Task: estimate the DFT (r2SCAN) result for Lu2V3O8 in C2/m.
Answer: average distance between Lu and its 6 nearest neighbours 2.225 Å

Task: estimate the DFT (r2SCAN) result for Ca₂Y₃LuO₈ in #8.
Answer: average distance between Lu and its 6 nearest neighbours 2.255 Å and average distance between Y and its 6 nearest neighbours 2.286 Å

Q: What does DFT (r2SCAN) give for M'-LuTaO₄?
A: The average distance between Lu and its 6 nearest neighbours is 2.278 Å.

Q: What does DFT (r2SCAN) give for Lu₂ScHfN₄ in #65?
A: The average distance between Lu and its 6 nearest neighbours is 2.313 Å.

Q: What does DFT (r2SCAN) give for Ca2YLu3O8 in Cm?
A: The average distance between Lu and its 6 nearest neighbours is 2.249 Å and the average distance between Y and its 6 nearest neighbours is 2.280 Å.

Q: What does DFT (r2SCAN) give for Lu3Sc3Se4S4 in P-1?
A: The average distance between Lu and its 6 nearest neighbours is 2.707 Å.